{"compound": "Ge3SiTe4", "space_group": "Pmn2_1", "method": "hybrid DFT (HSE06)", "theoretical energy gap [eV]": 0.48}
{"compound": "AlW", "space_group": "Fd-3m", "method": "DFT (r2SCAN)", "net magnetic moment μ [μ_B/atom]": 0.00}
{"compound": "Zr2MgO5", "space_group": "Cmcm", "method": "DFT (r2SCAN)", "STH level depth [eV]": 2.30, "self-trapping energy of the hole polaron [eV]": 0.767}
{"compound": "Ti4SiN2", "space_group": "P6_3/mmc", "system": "(20-23)-oriented surface", "method": "DFT (r2SCAN)", "surface energy per unit area [J/m^2]": 1.95}